Computed values

DFT-LDA run on VS₂, 2D form finished: largest spin moment on one atom = 0.186 μB